With PBEsol+D3, we obtain for KLaS₂ (potassium lanthanum sulfide) in R3̄m (under uniaxial strain of +3% in the [11̄00] direction, other dimensions fixed) a calculated minimum direct band gap of 2.694 eV.
Calculations on Cu₂CaSnSSe₃ in Cm with vdW-DF (remark: doubtful: it includes the strain energy of another functional's geometry) yield an E_form of -0.68 eV atom⁻¹.
Calculations on Sr₂Fe₂OS₂Cl₂ in I4/mmm (uniaxially strained by +1% along [001]) with r²SCAN yield a wavenumber of the lowest-lying optical phonon at the Brillouin zone centre (negative if imaginary) of 59.94 cm-1.
Calculations on Co₅Ga in Cmmm with GGA-PBEsol yield a total magnetic moment per atom of 1.13 μB/atom.
Calculations on alpha-tin monoselenide (uniaxially strained by -0.8% along [100]) with DFT-LDA (remark: without LO-TO splitting) yield a highest phonon wavenumber at q = 0 (without LO–TO splitting) of 186 cm-1.
Calculations on Ga₂PAs in P3m1 ((0001) biaxial strain, ε = +1%) with WC yield a mean atomic volume of 22.1 A^3/atom.
With r²SCAN, we obtain for In₃Ga₂B₂P₇ in R3m an E_form of -0.12 eV atom⁻¹.
With SCAN+rVV10, we obtain for Ga₂Al₂AsBi₃ in P3m1 (remark: doubtful: it includes the strain energy of another functional's geometry) an E_form of 0.00 eV atom⁻¹.
Calculations on Hf3Ru2Ir in P4/mmm with SevenNet-l3i5 (machine-learned potential) yield a mean atomic volume of 17.3 A^3/atom.
With HSE, we obtain for ScIn₂AlN₄ in R3m a calculated minimum direct band gap of 2.852 eV.
With MS-PBEl, we obtain for MgGa₂O₃Se in P1 an E_form of -1.68 eV atom⁻¹.
With PET-MAD-S 1.6 (machine-learned potential), we obtain for Sr₆As₃P in Cm (remark: doubtful: it relaxed to a cell whose proportions differ from the given one's by over 8%) a bulk modulus K of 23 GPa.
With AM05, we obtain for Ti₂WB₆ in R3̄m a density of states within about 0.2 eV of the Fermi energy of 0.251 states/eV per atom.
Calculations on KHg₂AlS₄ in I222 (at 1 GPa) with GGA-PBEsol (remark: without LO-TO splitting) yield a highest phonon wavenumber at q = 0 (without LO–TO splitting) of 439 cm-1.
Calculations on BaPdGe₃ in I4mm with optB88-vdW yield a mean atomic volume of 23.3 A^3/atom.
Calculations on CuF₃ (copper(III) fluoride) in R3̄c ((101̄0) biaxial strain, ε = -1.2%) with r²SCAN yield a lattice parameter c of 12.77 Å, a mass per unit volume of 4.297 g cm⁻³, a ⟨d_NN⟩ of 1.854 Å, a minimum first-shell coordination distance d_min of F of 1.849 Å, a maximum first-shell F–neighbour separation r_max of 1.880 Å and a strain perpendicular to the (101̄0) plane of 0.737 %.
Calculations on InAl₃Sb₂As₂ in Cm ((010) biaxial strain, ε = +1.6%) with PET-MAD-S 1.6+D3(BJ) (machine-learned potential) yield a ΔE vs. the undeformed cell of 4.900 meV per atom and a mean in-plane normal stress in the tension-positive convention of 1.788 GPa.
Calculations on Ca2IrPtN2 in Pmmm with mBEEF yield a density of states within about 0.2 eV of the Fermi energy of 0.273 states/eV per atom.
With r²SCAN, we obtain for MnAu₂Ga in Fm3̄m (uniaxially strained by -1.2% along [110]) (remark: doubtful: the k-mesh, or the interpolation on it, may be too coarse) a ΔE vs. the undeformed cell of 0.529 meV per atom and a uniaxial tensile stress (negative in compression) of -0.591 GPa.
With r2SCAN+rVV10, we obtain for LaCoP in I4₁md (in the unit cell of LaRhP) a total magnetic moment per atom of 0.34 μB/atom.
Calculations on SrCa2NAs in P4/mmm with GGA-PBEsol yield a calculated minimum direct band gap of 0.228 eV.
With GGA-PBEsol, we obtain for Na₂LiInBr₂Cl₄ in P1 (remark: doubtful) an orientationally averaged effective hole mass (harmonic average) of 4.346 m₀.
With optB88-vdW, we obtain for Ta₂Nb₇ in C2/m a density of states within about 0.2 eV of the Fermi energy of 1.500 states/eV per atom.
Calculations on TiTa₂Nb₂ in C2/m with r2SCAN+SOC yield a density of states within about 0.2 eV of the Fermi energy of 1.442 states/eV per atom.